1. CdI2, sheet, -1.5% biaxial strain in its plane: HSE06@PBE electron affinity χ 3.41 eV
2. TiSeTe, 2D sheet: r2SCAN electron affinity χ 5.28 eV